Relaxed structures from a DFT study of Au on B's site at the As core of the 90° Shockley partial in BAs (F-43m)

They can include metastable forms and reference structures, such as a clean host or a free molecule. Learned potentials proposed many of the starting structures, and made any amorphous part.

The defect in the dipole's cell (As288AuB287, charge -1, net moment 1 μB), relaxed in r2SCAN:
576
Lattice="16.5858 -16.6472 0.0114 18.557 16.6472 -0.0169 0 0 13.5337" pbc="T T T"
As 17.325 -14.203 0.034
B 19.236 -13.491 0.03
As 13.27 -11.45 0.017
As 19.151 -11.419 0.021
B 15.228 -10.743 0.022
B 21.068 -10.699 0.014
As 9.278 -8.669 0.016
As 15.201 -8.657 0.017
As 21.045 -8.644 0.011
B 17.162 -7.965 0.017
As 17.188 -5.887 0.016
As 23.002 -5.908 0.005
B 24.949 -5.258 0.017
B 7.257 -5.163 0.011
B 13.267 -5.174 0.012
B 19.154 -5.197 0.012
As 30.669 -3.265 0.01
As 25 -3.205 0.036
As 7.191 -3.07 0.007
As 13.348 -3.086 0.014
As 19.245 -3.123 0.013
B 3.217 -2.424 0.032
B 15.364 -2.416 0.015
B 21.219 -2.434 0.005
As 21.419 -0.36 0
As 32.351 -0.389 0.007
As 15.582 -0.342 0.03
B 17.571 0.348 0.017
B 30.381 0.266 -0.005
As 29.946 2.349 0.004
As 17.795 2.421 0.015
As 6.486 2.492 0.011
As 12.063 2.549 0.025
B 19.783 3.118 0.014
B 25.769 3.095 0.008
B 31.903 3.111 0.011
B 13.999 3.171 0.011
As 14.078 5.22 0.006
As 19.888 5.194 0.01
As 25.817 5.188 0.018
B 16.022 5.894 0.008
B 21.868 5.885 0.011
B 27.825 5.854 0.002
As 16.058 7.952 0.007
As 21.903 7.97 0.007
B 12.197 8.624 -0.005
B 17.996 8.656 0.006
B 23.87 8.67 0.006
As 12.194 10.66 -0.002
As 17.982 10.726 0.006
As 23.857 10.764 0.003
B 14.121 11.342 0
B 19.917 11.434 0.006
As 19.842 13.51 0.011
B 15.955 14.165 0.004
B 26.947 -2.626 0.113
As 2.995 -0.333 0.081
B 1.004 0.357 0.057
B 6.738 0.397 0.084
B 11.603 0.566 0.299
As 27.261 -0.65 0.551
B 9.95 0.563 0.995
As 9.323 2.541 1.529
As 10.307 -3.002 1.594
As 29.506 -0.59 1.624
B 7.361 5.965 1.645
As 14.39 -14.221 1.715
B 16.32 -13.503 1.719
As 16.229 -11.43 1.712
As 22.036 -11.395 1.696
B 12.245 -10.786 1.708
B 18.167 -10.73 1.711
As 12.233 -8.671 1.701
As 18.137 -8.658 1.707
As 23.933 -8.65 1.679
B 8.287 -7.953 1.709
B 14.21 -7.969 1.709
B 20.08 -7.959 1.704
B 25.877 -8.012 1.692
As 25.883 -5.984 1.701
As 14.233 -5.874 1.71
As 20.103 -5.894 1.704
As 8.291 -5.829 1.698
B 27.83 -5.38 1.73
B 16.218 -5.194 1.709
B 22.053 -5.213 1.698
B 10.282 -5.12 1.653
As 4.244 -3.095 1.724
As 16.305 -3.114 1.713
As 22.126 -3.144 1.703
B 29.73 -2.623 1.708
B 24.076 -2.482 1.714
B 6.2 -2.36 1.734
B 12.39 -2.354 1.687
B 18.297 -2.426 1.707
As 18.488 -0.352 1.715
As 24.216 -0.393 1.705
B 20.487 0.341 1.703
B 33.227 0.339 1.71
B 14.696 0.36 1.73
As 26.713 2.328 1.713
As 14.9 2.434 1.704
As 20.738 2.414 1.706
As 3.634 2.458 1.716
B 28.847 2.966 1.695
B 16.861 3.12 1.706
B 22.766 3.09 1.706
B 5.512 3.197 1.694
B 11.175 3.3 1.686
As 28.817 5.115 1.69
As 16.966 5.191 1.7
As 22.848 5.183 1.703
As 11.203 5.304 1.69
B 13.143 5.924 1.693
B 18.925 5.891 1.7
B 24.84 5.878 1.714
As 13.163 7.959 1.693
As 18.967 7.966 1.698
As 24.867 7.983 1.703
B 15.096 8.64 1.699
B 20.923 8.669 1.698
As 15.082 10.691 1.701
As 20.911 10.751 1.699
B 16.999 11.411 1.698
B 22.863 11.466 1.698
As 16.927 13.48 1.699
B 18.834 14.2 1.701
As 18.614 16.291 1.711
As 27.841 -3.373 1.766
As 12.73 -0.283 1.771
B 3.961 0.38 1.783
As 6.029 -0.262 1.877
B 26.166 0.299 1.867
As 9.847 -0.234 3.032
B 9.405 -2.296 3.295
B 8.345 3.275 3.251
As 8.328 5.296 3.315
As 17.317 -14.204 3.415
B 19.231 -13.491 3.414
As 13.272 -11.453 3.399
As 19.145 -11.425 3.403
B 15.227 -10.746 3.402
B 21.066 -10.72 3.395
As 9.277 -8.677 3.395
As 15.201 -8.662 3.399
As 21.037 -8.663 3.393
B 11.248 -7.952 3.388
B 17.16 -7.969 3.398
B 22.969 -7.98 3.377
As 17.185 -5.892 3.398
As 22.978 -5.938 3.387
As 11.259 -5.832 3.372
B 24.918 -5.31 3.384
B 13.255 -5.16 3.402
B 19.147 -5.201 3.396
B 7.309 -5.102 3.4
As 24.945 -3.282 3.392
As 30.655 -3.229 3.42
As 13.315 -3.064 3.411
As 19.234 -3.127 3.398
As 7.298 -2.966 3.397
B 26.861 -2.618 3.415
B 3.196 -2.426 3.408
B 15.346 -2.41 3.41
B 21.198 -2.441 3.397
As 21.382 -0.365 3.413
As 32.285 -0.388 3.378
As 2.959 -0.337 3.43
As 15.552 -0.336 3.447
B 17.555 0.349 3.42
B 23.354 0.301 3.42
B 30.273 0.289 3.377
B 0.973 0.356 3.415
B 11.79 0.393 3.447
As 17.793 2.421 3.399
As 23.713 2.369 3.419
As 29.955 2.368 3.376
As 12.026 2.478 3.374
As 6.463 2.558 3.399
B 25.801 3.028 3.426
B 13.976 3.132 3.392
B 19.781 3.118 3.394
B 31.911 3.111 3.382
As 25.83 5.146 3.409
As 14.066 5.196 3.384
As 19.889 5.197 3.391
B 27.83 5.842 3.388
B 16.014 5.88 3.391
B 21.87 5.89 3.39
B 10.25 5.958 3.375
As 16.052 7.943 3.388
As 10.254 7.981 3.382
As 21.91 7.982 3.388
B 12.204 8.609 3.393
B 17.991 8.651 3.39
B 23.883 8.695 3.389
As 12.202 10.635 3.402
As 17.977 10.724 3.389
As 23.884 10.801 3.386
B 14.113 11.362 3.4
B 19.909 11.431 3.389
As 19.83 13.507 3.39
B 15.947 14.172 3.392
As 26.567 -0.599 3.59
B 6.921 0.563 3.698
B 8.567 0.557 4.405
As 9.186 2.521 4.93
As 10.295 -3.002 5.044
B 7.366 5.951 5.031
As 14.373 -14.223 5.104
B 16.31 -13.511 5.105
As 16.222 -11.436 5.098
As 22.032 -11.389 5.094
B 12.271 -10.753 5.09
B 18.161 -10.737 5.096
As 12.248 -8.655 5.081
As 18.13 -8.666 5.092
As 23.934 -8.657 5.064
B 8.286 -7.962 5.088
B 14.218 -7.961 5.089
B 20.071 -7.972 5.086
B 25.874 -7.999 5.079
As 25.872 -5.97 5.084
As 14.24 -5.873 5.088
As 20.09 -5.91 5.087
As 8.291 -5.839 5.086
B 27.813 -5.33 5.086
B 16.222 -5.195 5.09
B 22.033 -5.238 5.081
B 10.276 -5.123 5.069
As 27.794 -3.297 5.087
As 22.093 -3.183 5.086
As 4.223 -3.111 5.09
As 16.311 -3.118 5.093
B 24.034 -2.577 5.086
B 29.654 -2.52 5.089
B 6.159 -2.363 5.086
B 18.297 -2.426 5.091
B 12.343 -2.349 5.125
As 24.276 -0.549 5.089
As 18.489 -0.351 5.099
As 29.437 -0.428 5.09
B 20.459 0.347 5.092
B 27.518 0.305 5.085
B 33.181 0.339 5.098
B 3.841 0.375 5.13
As 26.964 2.35 5.083
As 14.885 2.433 5.095
As 20.722 2.419 5.087
As 3.628 2.463 5.095
B 16.857 3.115 5.089
B 22.737 3.104 5.085
B 28.934 3.08 5.083
B 5.514 3.214 5.095
B 11.126 3.171 5.062
As 11.176 5.229 5.062
As 16.963 5.188 5.084
As 22.839 5.188 5.082
As 28.867 5.171 5.078
B 13.126 5.878 5.076
B 18.924 5.886 5.083
B 24.835 5.875 5.079
As 13.158 7.921 5.075
As 18.965 7.962 5.08
As 24.865 7.98 5.076
B 15.091 8.623 5.079
B 20.92 8.664 5.08
As 15.084 10.678 5.078
As 20.905 10.745 5.078
B 16.998 11.412 5.08
B 22.854 11.457 5.076
As 16.931 13.487 5.082
B 18.839 14.201 5.085
As 18.608 16.291 5.096
As 5.794 -0.282 5.178
As 12.5 -0.261 5.247
B 14.581 0.366 5.154
As 8.672 -0.263 6.409
As 26.561 -0.597 6.578
B 9.139 -2.326 6.669
B 25.8 3.029 6.739
B 8.342 3.254 6.663
As 25.83 5.148 6.749
As 8.319 5.282 6.718
As 12.2 10.633 6.749
As 17.318 -14.205 6.8
B 19.231 -13.495 6.797
As 13.271 -11.45 6.789
As 19.146 -11.425 6.788
B 15.227 -10.744 6.791
B 21.063 -10.707 6.782
As 9.278 -8.677 6.781
As 15.199 -8.659 6.785
As 21.035 -8.656 6.778
B 11.253 -7.962 6.77
B 17.159 -7.967 6.785
B 22.969 -7.977 6.761
As 11.273 -5.853 6.753
As 17.183 -5.89 6.785
As 22.978 -5.936 6.77
B 24.919 -5.307 6.782
B 7.257 -5.162 6.776
B 13.267 -5.175 6.78
B 19.146 -5.201 6.782
As 24.945 -3.28 6.779
As 30.653 -3.23 6.76
As 7.192 -3.071 6.772
As 13.348 -3.088 6.782
As 19.231 -3.127 6.786
B 26.861 -2.615 6.758
B 3.215 -2.423 6.797
B 15.364 -2.417 6.785
B 21.196 -2.441 6.779
As 21.378 -0.364 6.771
As 32.281 -0.388 6.812
As 2.987 -0.333 6.841
As 15.582 -0.343 6.801
B 17.569 0.347 6.791
B 23.35 0.3 6.758
B 30.271 0.29 6.804
B 0.987 0.356 6.815
B 6.74 0.396 6.849
As 17.793 2.419 6.783
As 23.712 2.369 6.75
As 29.956 2.369 6.793
As 6.485 2.491 6.777
As 12.063 2.548 6.793
B 19.779 3.117 6.782
B 31.911 3.113 6.786
B 14 3.168 6.779
As 14.079 5.216 6.775
As 19.886 5.193 6.776
B 27.83 5.843 6.766
B 10.248 5.939 6.751
B 16.022 5.893 6.774
B 21.865 5.884 6.774
As 10.253 7.97 6.754
As 16.058 7.951 6.771
As 21.902 7.971 6.771
B 12.202 8.604 6.757
B 17.996 8.657 6.771
B 23.868 8.677 6.765
As 17.981 10.728 6.771
As 23.856 10.768 6.766
B 14.111 11.36 6.756
B 19.916 11.436 6.772
As 19.841 13.511 6.776
B 15.944 14.171 6.769
B 11.604 0.566 7.067
B 9.95 0.563 7.762
B 26.164 0.3 8.303
As 9.323 2.541 8.297
As 23.933 -8.65 8.446
B 27.829 -5.377 8.443
B 10.282 -5.12 8.419
As 27.84 -3.369 8.409
As 10.307 -3.001 8.361
B 24.84 5.88 8.445
B 7.361 5.965 8.413
As 24.867 7.984 8.449
As 14.391 -14.22 8.491
B 16.32 -13.503 8.49
As 16.229 -11.43 8.482
As 22.037 -11.395 8.464
B 12.245 -10.786 8.478
B 18.167 -10.73 8.479
As 12.233 -8.671 8.469
As 18.137 -8.658 8.475
B 8.287 -7.952 8.47
B 14.21 -7.969 8.478
B 20.08 -7.959 8.472
B 25.877 -8.011 8.462
As 25.883 -5.983 8.463
As 14.234 -5.874 8.478
As 20.103 -5.894 8.473
As 8.291 -5.829 8.463
B 16.218 -5.194 8.479
B 22.053 -5.212 8.464
As 4.244 -3.095 8.489
As 16.305 -3.113 8.485
As 22.126 -3.143 8.469
B 29.73 -2.622 8.471
B 24.076 -2.481 8.458
B 6.2 -2.36 8.499
B 12.39 -2.354 8.455
B 18.298 -2.426 8.483
As 18.488 -0.351 8.493
As 24.215 -0.392 8.47
As 12.731 -0.283 8.539
B 20.487 0.342 8.487
B 33.227 0.34 8.48
B 3.962 0.38 8.544
B 14.696 0.36 8.501
As 26.712 2.33 8.451
As 14.9 2.434 8.473
As 20.738 2.415 8.471
As 3.634 2.458 8.481
B 28.847 2.967 8.471
B 16.862 3.12 8.474
B 22.766 3.09 8.465
B 5.512 3.197 8.46
B 11.175 3.3 8.454
As 28.817 5.116 8.465
As 16.966 5.191 8.467
As 22.848 5.183 8.46
As 11.203 5.305 8.459
B 13.143 5.924 8.462
B 18.926 5.891 8.467
As 13.163 7.959 8.46
As 18.967 7.966 8.464
B 15.096 8.64 8.459
B 20.923 8.669 8.463
As 15.082 10.692 8.455
As 20.911 10.751 8.464
B 16.999 11.412 8.461
B 22.863 11.466 8.462
As 16.927 13.481 8.461
B 18.834 14.2 8.464
As 18.614 16.291 8.474
As 29.507 -0.588 8.557
As 6.03 -0.262 8.64
As 27.26 -0.643 9.62
As 9.847 -0.234 9.799
B 8.346 3.276 10.019
B 22.983 -7.961 10.144
As 11.259 -5.828 10.138
B 24.95 -5.259 10.149
As 25 -3.204 10.136
B 26.945 -2.621 10.063
B 9.403 -2.297 10.062
As 12.026 2.479 10.142
As 25.816 5.189 10.139
As 8.329 5.3 10.083
B 10.25 5.963 10.143
B 23.885 8.689 10.148
As 23.885 10.797 10.149
As 17.324 -14.202 10.181
B 19.236 -13.487 10.181
As 13.271 -11.452 10.171
As 19.15 -11.419 10.17
B 15.229 -10.744 10.171
B 21.073 -10.711 10.162
As 9.277 -8.669 10.161
As 15.202 -8.66 10.168
As 21.047 -8.65 10.16
B 17.163 -7.966 10.167
B 11.248 -7.947 10.154
As 17.19 -5.889 10.167
As 23.002 -5.909 10.152
B 13.256 -5.158 10.169
B 19.155 -5.196 10.166
B 7.309 -5.103 10.165
As 30.671 -3.262 10.17
As 13.315 -3.063 10.179
As 19.249 -3.123 10.17
As 7.298 -2.966 10.162
B 3.199 -2.427 10.173
B 15.346 -2.409 10.179
B 21.222 -2.434 10.17
As 21.423 -0.359 10.184
As 32.354 -0.388 10.183
As 2.968 -0.336 10.19
As 15.553 -0.336 10.218
B 23.429 0.311 10.209
B 30.382 0.266 10.187
B 0.991 0.357 10.174
B 11.79 0.393 10.214
B 17.557 0.35 10.194
As 29.947 2.35 10.165
As 17.795 2.423 10.167
As 23.721 2.393 10.177
As 6.464 2.559 10.165
B 13.976 3.135 10.161
B 19.784 3.119 10.161
B 25.77 3.099 10.156
B 31.904 3.109 10.158
As 14.066 5.199 10.153
As 19.891 5.198 10.157
B 16.014 5.882 10.157
B 21.873 5.891 10.153
B 27.826 5.855 10.152
As 16.052 7.945 10.152
As 10.254 7.989 10.15
As 21.911 7.981 10.152
B 12.198 8.63 10.154
B 17.992 8.651 10.155
As 12.195 10.664 10.152
As 17.977 10.722 10.153
B 14.122 11.345 10.156
B 19.91 11.43 10.154
As 19.832 13.505 10.155
B 15.958 14.166 10.157
B 6.92 0.564 10.463
B 8.566 0.557 11.171
As 9.187 2.522 11.698
As 12.249 -8.648 11.848
As 23.941 -8.643 11.831
B 25.878 -7.978 11.846
B 22.062 -5.212 11.848
B 10.275 -5.122 11.836
As 10.294 -3.001 11.811
As 26.836 2.563 11.846
B 28.888 3.084 11.849
B 11.126 3.172 11.828
As 11.176 5.232 11.829
As 22.84 5.194 11.849
As 28.864 5.183 11.844
B 13.122 5.89 11.843
B 18.926 5.887 11.85
B 24.834 5.88 11.846
B 7.37 5.96 11.798
As 13.152 7.938 11.841
As 18.966 7.963 11.847
As 24.865 7.983 11.844
B 15.093 8.62 11.846
B 20.922 8.663 11.846
As 15.086 10.67 11.845
As 20.906 10.744 11.845
B 17.001 11.405 11.847
B 22.856 11.453 11.842
As 16.936 13.477 11.849
As 14.386 -14.224 11.871
B 16.319 -13.506 11.872
As 16.228 -11.431 11.865
As 22.036 -11.383 11.861
B 12.27 -10.744 11.857
B 18.167 -10.73 11.863
As 18.138 -8.657 11.859
B 8.285 -7.959 11.855
B 14.219 -7.958 11.856
B 20.083 -7.959 11.853
As 14.242 -5.87 11.854
As 20.11 -5.894 11.854
As 25.885 -5.94 11.85
As 8.29 -5.836 11.853
B 27.819 -5.29 11.853
B 16.225 -5.192 11.857
As 22.154 -3.15 11.853
As 27.819 -3.244 11.854
As 4.224 -3.113 11.857
As 16.315 -3.116 11.86
B 29.725 -2.578 11.857
B 24.115 -2.496 11.854
B 6.159 -2.363 11.853
B 18.305 -2.424 11.858
B 12.341 -2.349 11.892
As 24.412 -0.463 11.856
As 29.552 -0.532 11.858
As 5.795 -0.281 11.945
As 18.504 -0.35 11.866
Au 27.069 0.119 11.855
B 20.484 0.348 11.858
B 33.266 0.339 11.865
B 3.843 0.376 11.897
B 14.579 0.367 11.921
As 14.885 2.435 11.862
As 20.73 2.422 11.854
As 3.632 2.466 11.862
B 16.858 3.117 11.856
B 22.742 3.111 11.852
B 5.517 3.218 11.862
As 16.964 5.191 11.851
B 18.845 14.199 11.852
As 18.654 16.294 11.863
As 12.499 -0.26 12.014
As 8.671 -0.262 13.177
B 9.139 -2.327 13.436
B 8.342 3.256 13.43
B 11.253 -7.959 13.537
B 22.982 -7.959 13.528
As 11.273 -5.85 13.521
B 23.425 0.31 13.502
As 23.72 2.392 13.527
As 8.32 5.285 13.484
B 10.248 5.944 13.516
As 10.253 7.977 13.519
